Compound; Space group; Functional; C11 [GPa]; C12 [GPa]; C13 [GPa]; C33 [GPa]; C44 [GPa]; C66 [GPa]
Y11Sn10; I4/mmm; DFT (r2SCAN); 114; 52.2; 41.2; 104; 37.6; 50.2